1. In2Ga2Se3S, sheet: PBE+D4 (remark: doubtful: it includes the strain energy of another functional's geometry) mixing energy relative to isostructural InGaS2 and InGaSe2 sheets 10.11 meV atom⁻¹